crystal  system  method  remark  activation energy of the reverse reaction from the separately adsorbed products [eV]
reaction of adsorbed NH3 with adsorbed I to give adsorbed NH2 and adsorbed HI on Mo(321) pre-covered with 6.3 I atoms per nm²  A = 1.11 nm²  rev-vdW-DF2  this method missed its lab check on clean surfaces' barriers; an adsorbed state may be short-lived  0.78